Simulation summary

## m-hafnia, Hf-site Sr paired with an interstitial Cu atom (Sr_Hf–Cu_i), charge +2, spin 1/2, about C1 symmetry, nucleus: Hf with 7 O at 2.02 to 2.29 Å, 3.93 Å from the atom with the most spin
DD-PBE0 on HSE06 geometries results
remark: the isotropic part lacks core polarization
isotropic hyperfine coupling constant of ¹⁷⁷Hf: 6.79 MHz
¹⁷⁷Hf dipolar HFC A_dip (A∥ = A_iso + 2A_dip): 3.11 MHz